- bare TiN(100) surface, reaction GaMe3 → GaMe2* + Me* (GaMe3 = trimethylgallium), A = 1.16 nm² per cell: RPBE//r²SCAN+rVV10 (remark: not checked against measurements) reaction energy (from the separated reactants to the adsorbed products) 0.75 eV